DD-PBE0 on HSE06 geometries predicts that Ag on Zn's site next to a vacancy of Zn in wurtzite ZnO in P63mc (charge 0, spin 1/2, about Cs symmetry, nucleus: Ag with 4 O at 1.89 to 2.29 Å, part of the defect, 4.58 Å from the atom with the most spin) (remark: transition-metal guests' couplings missed their lab check) has an isotropic ¹⁰⁷Ag hyperfine coupling a of -0.25 MHz and an axial ¹⁰⁷Ag hyperfine coupling b (A∥ = a + 2b) of -0.03 MHz.